DFT results

| Compound | Symmetry | System | Method | Remark | Mean electron mass [m_e] |
|---|---|---|---|---|---|
| Si2H4O2SSe | Pc | under an applied pressure of 1 GPa | r2SCAN+D3(BJ) | doubtful | 2.03 |
| Sn5Ge3O8 | P4mm | -0.75% (001) biaxial strain | r2SCAN+rVV10 | doubtful: the gap is so narrow that the bands may be inverted | 0.25 |
| C9F5N | P-1 | - | DFT (r2SCAN) | - | 1.86 |
| H3Se2 | P1 | - | TASK | - | 0.76 |